Computed values

| compound | symmetry | method | ΔH_f [eV/atom] |
|---|---|---|---|
| tetragonal Mg₂NiIr₅B₂ | No. 127 | r2SCAN | -0.43 |
| rhombohedral CaBi₂Se₄ | No. 166 | HSE06+D3 | -0.95 |
| cubic Cs₂AgNdBr₆ | No. 225 | r²SCAN+rVV10 | -1.80 |
| Sr3GeO5 | I4/mcm | r²SCAN0 | -2.78 |
| orthorhombic PbAl₂O₅ | No. 63 | r²SCANh | -2.31 |
| tetragonal ZrTa₃C₄ | No. 139 | r2SCAN | -0.76 |
| cubic Al₃Ge | No. 221 | r2SCAN | 0.17 |
| orthorhombic BeHfTe | No. 63 | optB86b-vdW | -0.58 |